{"compound": "monoclinic LaAuO2", "space_group": "P2/c, monoclinic", "method": "HSE06 hybrid DFT", "mean distance from Au to its 2 nearest neighbours [Å]": 2.051}